r²SCAN run on Cs2 Ga1 Te4 Tl1 (space group I-42m, tetragonal) finished: ΔEf = -0.78 eV atom⁻¹
r²SCAN+U run on Fe1 Ni1 O4 Si1 (space group Imma, orthorhombic) finished: ΔEf = -2.11 eV atom⁻¹
r²SCAN+D4 run on Al1 Cl8 Nb1 (space group Cmcm, orthorhombic) finished: ΔEf = -1.66 eV atom⁻¹
r²SCAN+U run on Co2 O4 V1 (space group I4_1/amd, tetragonal) finished: ΔEf = -1.76 eV atom⁻¹
r²SCAN run on Ce1 S6 Y3 (space group P2_1/m, monoclinic) finished: ΔEf = -2.42 eV atom⁻¹
r²SCAN run on LiErO2 (space group I4/mcm) finished: ΔEf = -2.77 eV atom⁻¹
PBE0 run on BeHfO3 (space group R-3c) finished: ΔEf = -3.21 eV atom⁻¹
r²SCAN run on Ba2 H12 Li2 Y3 (space group I4mm, tetragonal) finished: ΔEf = -0.66 eV atom⁻¹
r²SCAN+rVV10 run on Cl4 O3 Pa2 (space group C2/m, monoclinic) finished: ΔEf = -3.00 eV atom⁻¹
r²SCAN+rVV10 run on Mn1 S2 Zn1 (space group Pna2_1, orthorhombic) finished: ΔEf = -1.03 eV atom⁻¹
r²SCAN run on B1 H1 S1 (space group R-3, rhombohedral) finished: ΔEf = -0.35 eV atom⁻¹
r²SCAN run on B1 K3 P2 (space group C2/c, monoclinic) finished: ΔEf = -0.55 eV atom⁻¹